DFT results

r2SCAN meta-GGA run on CrNi9In2 (P4/mmm, no. 123) (remark: metallic, and in good metals electrons carry most of the heat) finished: bulk over shear modulus = 2.21, longitudinal sound speed = 5.56 km/s, transverse sound speed = 2.95 km/s, mean sound speed = 3.30 km/s, Debye temperature = 429 K, minimum lattice thermal conductivity = 1.2 W/(m K)
r2SCAN meta-GGA run on MnRuPdAl (F-43m, no. 216) (remark: metallic, and in good metals electrons carry most of the heat) finished: bulk over shear modulus = 2.21, longitudinal sound speed = 5.85 km/s, transverse sound speed = 3.10 km/s, mean sound speed = 3.47 km/s, Debye temperature = 430 K, minimum lattice thermal conductivity = 1.2 W/(m K)
r2SCAN meta-GGA run on Ba3Zn2In2 (C2/m) (remark: metallic, and in good metals electrons carry most of the heat) finished: bulk over shear modulus = 2.18, longitudinal sound speed = 2.78 km/s, transverse sound speed = 1.48 km/s, mean sound speed = 1.66 km/s, Debye temperature = 150 K, minimum lattice thermal conductivity = 0.30 W/(m K)
r2SCAN meta-GGA run on CaLa2Ni6 (P6/mmm, no. 191) (remark: metallic, and in good metals electrons carry most of the heat) finished: bulk over shear modulus = 2.73, longitudinal sound speed = 4.47 km/s, transverse sound speed = 2.22 km/s, mean sound speed = 2.49 km/s, Debye temperature = 280 K, minimum lattice thermal conductivity = 0.71 W/(m K)
r2SCAN meta-GGA run on Sc2MgCo (P4/mmm, no. 123) (remark: metallic, and in good metals electrons carry most of the heat) finished: bulk over shear modulus = 1.46, longitudinal sound speed = 5.85 km/s, transverse sound speed = 3.50 km/s, mean sound speed = 3.87 km/s, Debye temperature = 426 K, minimum lattice thermal conductivity = 0.98 W/(m K)
r2SCAN meta-GGA run on Mg8Ag2In (Imm2, no. 44) (remark: metallic, and in good metals electrons carry most of the heat) finished: bulk over shear modulus = 2.25, longitudinal sound speed = 4.55 km/s, transverse sound speed = 2.40 km/s, mean sound speed = 2.68 km/s, Debye temperature = 289 K, minimum lattice thermal conductivity = 0.68 W/(m K)
r2SCAN+rVV10 run on InCrTe4 (C2/m, no. 12) (remark: metallic, and in good metals electrons carry most of the heat) finished: bulk over shear modulus = 3.51, longitudinal sound speed = 3.13 km/s, transverse sound speed = 1.42 km/s, mean sound speed = 1.60 km/s, Debye temperature = 157 K, minimum lattice thermal conductivity = 0.36 W/(m K)
r2SCAN meta-GGA run on ZrNi4Ir (F-43m, no. 216) (remark: metallic, and in good metals electrons carry most of the heat) finished: bulk over shear modulus = 2.02, longitudinal sound speed = 5.75 km/s, transverse sound speed = 3.14 km/s, mean sound speed = 3.50 km/s, Debye temperature = 448 K, minimum lattice thermal conductivity = 1.2 W/(m K)